DFT results

Q: What does r2SCAN molecular dynamics give for the recoil ejection of AlF from the surface of initially bare Al(111), then modified (added F: 3.6 per nm²) (kick along the outward normal to the group AlF as a whole, which has 3 Al-Al and 2 Al-F bonds to the surface and whose Al lies 1.57 Å below the highest atom, 0.83 nm² cell at 0 K, one trajectory after a recoil of 5.645 eV)?
A: The net restoring force F acting on the recoiling AlF at 12.34 fs is 3.33 eV/Å, the net restoring force F acting on the recoiling AlF at 24.54 fs is 3.45 eV/Å, the net restoring force F acting on the recoiling AlF at 40.47 fs is 2.79 eV/Å, the net restoring force F acting on the recoiling AlF at 69.89 fs is 0.71 eV/Å, the net restoring force F acting on the recoiling AlF at 112.39 fs is 0.34 eV/Å and the net restoring force F acting on the recoiling AlF at 167.96 fs is 0.05 eV/Å.